{"compound": "BaSeBr", "space_group": "Immm", "method": "PBEsol", "volume [Å³/atom]": 35}
{"compound": "MgCd5S4TeSe", "space_group": "Cm", "method": "SevenNet-0 (machine-learned potential)", "energy of formation [eV/atom]": -0.7}
{"compound": "Rb2TeO4", "space_group": "I-42m", "method": "r2SCAN", "volume [Å³/atom]": 30}
{"compound": "perovskite RbCaH3", "method": "PBEsol", "calculated smallest direct gap [eV]": 3.046}
{"compound": "PdCd2", "space_group": "P-3m1", "method": "M06-SX", "density of states within about 0.2 eV of the Fermi level [states/eV per atom]": 0.250, "mean Fermi velocity [10⁵ m/s]": 12.36}
{"compound": "CaGaH5", "space_group": "P21", "system": "+1% biaxial strain in the (001) plane", "method": "HSE06", "calculated smallest direct gap [eV]": 4.095, "energy relative to the unstrained cell [meV/atom]": 0.520, "mean in-plane stress, positive in tension [GPa]": 0.757}
{"compound": "HfOsCoGa", "space_group": "F-43m", "method": "HSE06", "volume [Å³/atom]": 15}
{"compound": "LuNiSiN", "space_group": "P4/nmm", "method": "SevenNet-l3i5 (machine-learned potential)", "lowest optical phonon at the zone centre (negative if imaginary) [cm⁻¹]": 71.10}
{"compound": "B2NP", "space_group": "P-4m2", "system": "-3% biaxial strain in the (110) plane", "method": "r2SCAN+D3(BJ)", "calculated smallest direct gap [eV]": 1.292}
{"compound": "Nb4W3Mo2", "space_group": "P-3m1", "method": "r2SCAN", "density of states within about 0.2 eV of the Fermi level [states/eV per atom]": 0.508}
{"compound": "Cu3Au2Sn", "space_group": "C2/m", "method": "r2SCAN", "remark": "doubtful: two programs disagree under PBEsol", "lattice constant b [Å]": 3.468}
{"compound": "Mg2Cd4Se5Te", "space_group": "P3m1", "method": "r2SCAN+SOC", "mean electron mass [m_e]": 0.14}